Crystal & System & Theory & Remark & Result \\
\hline
β-Si$_3$N$_4$(0001) passivated by 6.0 NH$_2$ and 6.0 NH per nm² & etch step (*N)SiF3 + H2O(g) + H2O(g) → *NH + H2O(g) + SiF3(OH)(g) (H2O breaking the last Si-N back bond, with a second H2O as the proton's relay; once the site has reacted with 2 HF; the site also has a dative bond), lateral cell area of 1.50 nm² & r²SCAN+rVV10 & other bonds change too; the reference surface relaxed to a lower form & new N–H bond length in the product 1.01 Å \\
loss of Br⁻ from BrNO on gas-phase electron attachment to leave neutral NO & - & CCSD(T)//ωB97X-D3(BJ) & not checked against measurements & thermochemical threshold at 0 K -2.17 eV \\